DFT results

Compound & Space group & Case & Method & Remark & Result \\
\hline
cubic Ge & Fd-3m, cubic & O on Ge's site at the extrinsic stacking fault on (111), charge 0, relative to its site in the bulk & HSE06 on r²SCAN geometries (VASP) & not checked against measurements & relative energy of the site with local cubic stacking at a distance of 1.2 Å from the middle of the fault -0.063 eV; E_seg (hexagonal stacking, 2.0 Å from the fault midplane) -0.044 eV; relative energy of the site with local cubic stacking at a distance of 5.3 Å from the middle of the fault -0.080 eV \\
dissociative attachment process e + AsClBr2 → Br⁻ + AsClBr in the gas phase & - & - & PBE0-D3(BJ)//ωB97X-D3(BJ) & not checked against measurements & 0 K thermochemical threshold energy -0.67 eV \\
wurtzite AlN alloyed with Y at 16.7% of the cation sites & - & (0001) film at +3% biaxial strain, one quasi-random Al40Y8N48 cell, lowest unconstrained path found for polarization reversal in 48 formula units & LDA & not checked against measurements & polarization switching barrier 54.5 meV per formula unit \\
the gas-phase reaction MoO2Cl2(SMe2) → MoO2Cl2 + Me2S & - & - & ωB97M-V//PBE0-D3(BJ) & this method missed its lab check & bond dissociation energy at 298 K (as an enthalpy) 53.5 kJ mol⁻¹; reaction Gibbs free energy at 298 K and 1 bar 5 kJ mol⁻¹; reaction Gibbs free energy at 500 K and 1 bar -29 kJ mol⁻¹; reaction Gibbs free energy at 700 K and 1 bar -62 kJ mol⁻¹ \\
Si-O scission by HO2⁻(aq) (no O-O scission in the anion, SiO2 modeled as the cluster Si(OSiH3)F2-OSiH3) & - & 3 further explicit waters, etchant at 1 mol/L, associative path & ωB97M-V/SMD//B3LYP-D4 & this method missed its lab check & gas-phase electronic contribution to the activation free energy at 25 °C 132.3 kJ mol⁻¹; continuum solvation correction ΔΔG_solv to the free-energy barrier at 25 °C -58.6 kJ mol⁻¹; ZPE part of the Gibbs barrier (25 °C) -12.0 kJ mol⁻¹; thermal enthalpy contribution to the Gibbs free energy of activation at 25 °C -6.5 kJ mol⁻¹; −TΔ‡S (25 °C) 15.6 kJ mol⁻¹ \\
InGaZnO4 in a low-density amorphous state at 5.24 g/cm³ & - & In atom (with a share of the trapped electrons; neighbours O at 2.04 and 2.19 Å; nearest metal In at 2.86 Å; 1.75 Å from the defect) at an O vacancy (charge 0; the missing O was bonded to 2 In and 2 Zn; nearest metals In at 1.8 Å, In at 2.2 Å, Zn at 2.5 Å and Zn at 2.6 Å) & LAK on r²SCAN geometries & such values missed their lab check, which had only other elements; a learned potential made the glass; the sign means little, as η is near 1 & C_Q(¹¹⁵In) -511 MHz; electric-field-gradient (EFG) asymmetry η 0.96 \\
F-terminated amorphous SiO2 (4.1 F nm⁻²) & - & B atom (in BCl2; bonded to 2 Cl, and to O of the surface) of reacted BCl3 (split into BCl2 (on O) and Cl (on Si)), coverage 0.69 per nm² & r²SCAN+rVV10 & one small patch, and a learned potential made the glass; the surface is metastable, as it has a lower form; other products may be lower & minimum bond distance r_min(B–Cl) 1.74 angstrom; longest B–Cl bond 1.77 angstrom; length of the B-O bond to the substrate 1.34 angstrom; perpendicular height above the outermost heavy atom of the adsorbate-free substrate 0.3 angstrom \\
amorphous Al2O3 with 7.2×10¹⁴ OH/cm² & - & dicarbonyl(methylcyclopentadienyl)(nitrosyl)molybdenum adsorbed, 1.11 nm² cell, gas at 10 Pa & transition-state theory on ωB97M-V//r²SCAN+rVV10 & not checked against measurements; one patch of a glass that a learned potential made; the slab has a lower form & log10 of the equilibrium site occupancy (fraction of sites) by the intact molecule at 250 °C, neglecting reactions -3.2 \\